Calculated properties

Compound  Method  Remark  Sheet carrier concentration [10¹²/cm²]  ⟨ΦB⟩ [eV]  Minimum intralayer buckling δ_min of the nitride planes [Å]  two-dimensional electron gas (2DEG) depth [Å]  sub-band separation [eV]
TiC on nitride planes Al·Al·Al·Al·Al·Al·Al·Al·Al·Al·Al·Al·Al on GaN at +0% strain, In in channel plane 6  Ours   (LDA)  planes in order from the GaN  24.0  2.17  0.55  11.4  0.676